Computed values

| Formula | Symmetry | System | Functional | Result |
|---|---|---|---|---|
| monoclinic SnH4 (tin hydride) | C2/c, No. 15 | external pressure of 3 GPa | HSE06+D3 | longest distance from H to its first shell of neighbours 1.700 Å; change in volume -30.29 % |
| orthorhombic CsSnH (cesium tin hydride) | Ama2, No. 40 | - | hybrid DFT (HSE06) | longest distance from H to its first shell of neighbours 1.798 Å |
| LaHS2 | P21/m | -1% uniaxial strain along [100] | hybrid DFT (HSE06) | longest distance from H to its first shell of neighbours 1.341 Å; mean transverse strain 0.363 % |
| HSbS2 | C2/m | +0.8% biaxial strain in the (010) plane | r2SCAN+D3(BJ) | longest distance from H to its first shell of neighbours 1.351 Å; strain normal to the (010) plane -0.199 % |
| orthorhombic Na3HF2 | Immm, No. 71 | - | DFT (r2SCAN) | longest distance from H to its first shell of neighbours 2.354 Å |
| orthorhombic H5NCl2 | Imm2, No. 44 | external pressure of 8 GPa | HSE06+D3 | longest distance from H to its first shell of neighbours 1.326 Å; change in volume -23.90 % |
| monoclinic CH4 | C2/c, No. 15 | external pressure of 6 GPa | HSE06+D3 | longest distance from H to its first shell of neighbours 1.083 Å; change in volume -33.92 % |
| orthorhombic SiH3I | Pmn21, No. 31 | external pressure of 3 GPa | HSE06+D3 | longest distance from H to its first shell of neighbours 1.474 Å; change in volume -28.36 % |
| monoclinic H4SnP2F2 | C2/m, No. 12 | -1% (001) biaxial strain | r2SCAN+D3(BJ) | longest distance from H to its first shell of neighbours 1.412 Å; strain normal to the (001) plane 1.193 % |
| orthorhombic PH2F3 | Cmcm, No. 63 | external pressure of 0.5 GPa | HSE06+D3 | longest distance from H to its first shell of neighbours 1.380 Å; change in volume -3.830 % |
| orthorhombic GeH3Cl | Cmc21, No. 36 | external pressure of 6 GPa | HSE06+D3 | longest distance from H to its first shell of neighbours 1.501 Å; change in volume -28.71 % |
| monoclinic KHS | P21/m, No. 11 | -1.2% (001) biaxial strain | DFT (r2SCAN) | longest distance from H to its first shell of neighbours 1.345 Å; strain normal to the (001) plane 0.410 % |
| triclinic CuC2NH2Br | P-1, No. 2 | -2.4% (010) biaxial strain | r2SCAN+D3(BJ) | longest distance from H to its first shell of neighbours 1.083 Å |
| orthorhombic Rb4HCl3 | Cmmm, No. 65 | external pressure of 4 GPa | DFT (r2SCAN) | longest distance from H to its first shell of neighbours 2.952 Å; change in volume -16.12 % |